With transition-state theory on rev-vdW-DF2//r²SCAN+rVV10, we obtain for MoCl5 adsorbed on a full inhibitor layer of thiophene (bound by thiophene → C4H4S*; 2.7 per nm²) on clean W(110) (10 Pa gas pressure, 1.48 nm² cell) (remark: not checked against measurements; the adsorbed precursor is ionized, so this holds only at about one per cell; with estimated vibrations) a log10 of the equilibrium fractional coverage by the intact molecule at 400 °C, ignoring reactions of -2.7.

Calculations on tricarbonyl(trimethylenemethane)ruthenium adsorbed on a full inhibitor layer of acetic acid (bound by AcOH + OH* → C2H3O2* + H2O; 4.1 per nm²), less one molecule per cell, on amorphous MoO3 with 4.1 OH per nm² (a model of molybdenum's native oxide) (1.46 nm² cell, gas at 10 Pa) with transition-state theory on rev-vdW-DF2//r²SCAN+rVV10 (remark: not checked against measurements; a structure isn't fully relaxed; one patch of a glass that a learned potential made; the reference layer relaxed to a lower form; with estimated vibrations) yield a log10 of the equilibrium fractional coverage by the intact molecule at 250 °C, ignoring reactions of -9.9.

Calculations on (cyclopentadienyl)tris(dimethylamido)hafnium adsorbed on a full inhibitor layer of trichloro(propyl)silane (bound by Si(nPr)Cl3 → SiC3H7Cl* + 2 Cl*; 1.3 per nm²) on clean Ru(0001) (10 Pa gas pressure, 1.57 nm² cell) with transition-state theory on r²SCAN+rVV10 (remark: not checked against measurements; with estimated vibrations) yield a log10 of the equilibrium fractional coverage by the intact molecule at 250 °C, ignoring reactions of 0.0.

With transition-state theory on rev-vdW-DF2//r²SCAN+rVV10, we obtain for benzoic acid adsorbed on OH-terminated amorphous HfO$_{2}$ (6.7 OH nm⁻²) (10 Pa gas pressure, 1.19 nm² cell) (remark: not checked against measurements; one patch of a glass that a learned potential made) a log10 of the equilibrium fractional coverage by the intact molecule at 250 °C, ignoring reactions of -0.8.